Computed values

compound	symmetry	method	result
RbNaSiS3	P-1	r2SCAN+rVV10	electron DOS effective mass 2.5 m_e; effective density of states at the conduction band edge at 300 K 9.7e+19 cm^-3; energy separation to the next conduction band 0.67 eV; hole effective mass 6.6 m_e; hole DOS effective mass 6.9 m_e; effective DOS Nv (T = 300 K) 4.5e+20 cm^-3
Cr2TiO5	Cmcm	r2SCAN+U	electron DOS effective mass 2.1 m_e; effective density of states at the conduction band edge at 300 K 7.7e+19 cm^-3; energy of the next same-spin conduction band above the lowest conduction band 0.06 eV; energy separation to the opposite-spin conduction band minimum 0.08 eV; hole effective mass 1.2 m_e; hole DOS effective mass 1.1 m_e
Sr2AgNpO6	C2/m	r²SCAN	electron DOS effective mass 12 m_e; effective density of states at the conduction band edge at 300 K 1e+21 cm^-3; energy of the next same-spin conduction band above the lowest conduction band 1.27 eV; hole effective mass 2.3 m_e; hole DOS effective mass 3.4 m_e; effective DOS Nv (T = 300 K) 1.6e+20 cm^-3
fluoride garnet Na3Li3In2F12	-	r²SCAN	electron DOS effective mass 0.66 m_e; effective density of states at the conduction band edge at 300 K 1.4e+19 cm^-3; energy separation to the next conduction band 1.20 eV; hole effective mass 11 m_e; hole DOS effective mass 15 m_e; effective DOS Nv (T = 300 K) 1.4e+21 cm^-3